Calculated properties

amorphous SiO₂ functionalized with 4.1 Si-CH₃ groups per square nanometer, reaction MoOCl4 → MoOCl4* (with its Mo=O added across a bond of the surface's Si, which opens), 1.45 nm² supercell; r2SCAN+rVV10 (remark: an unconfirmed saddle; one patch of a glass that a learned potential made; the slab may have a lower form); Bader charge of the reacting Si atom at the transition state 3.34 e; Bader charge of the reacting Mo atom at the transition state 2.42 e